First-principles data

Within r2SCAN, a (001) surface slab of ordered Mg2In2.5Ga0.5 (~14 Å thick, indexed on the ordered crystal's axes) (remark: doubtful) is found to have a near-Fermi-level density of states (DOS, window half-width ≈ 0.2 eV) of 0.365 states/eV per atom.

MoV2Te6 [No. 12] was studied in HSEsol, where its near-Fermi-level density of states (DOS, window half-width ≈ 0.2 eV) equals 0.223 states/eV per atom.

Within MS-B86bl, a (11-20) slab of PtRb4As2 [No. 166] (14.5 Å thick) is found to have a near-Fermi-level density of states (DOS, window half-width ≈ 0.2 eV) of 1.009 states/eV per atom.

Zn3PtBa [No. 36] was studied in HISS, where its near-Fermi-level density of states (DOS, window half-width ≈ 0.2 eV) equals 0.445 states/eV per atom.